DFT results

monoclinic Sc4Te4Se in C2/m was studied in Meep, on r2SCAN+rVV10, where its extinction ratio of the wire-grid polariser at a wavelength of 365 nm equals 19.8 dB and its transmittance of the wire-grid polariser at a wavelength of 365 nm equals 69 %.